Calculated properties

Formula & Space group & Functional & Average volume per atom [Å³ per atom] \\
\hline
Cu6 Ni1 Sn1 & No. 11 & r²SCAN & 12.7 \\